When cubic CsCdCl3 [Pm-3m] is calculated with PBE, the hole mass (harmonic mean over directions) is 0.579 m_e. We ran MACE-MPA-0 (machine-learned potential) on Mn$_2$O$_6$TiZr [R3] (+3.6% equibiaxial strain in (0001), other strain components zero) (remark: not the ground state) and found that its energy relative to the unstrained cell is 36.42 meV/atom and its mean in-plane stress, positive in tension is 12.00 GPa.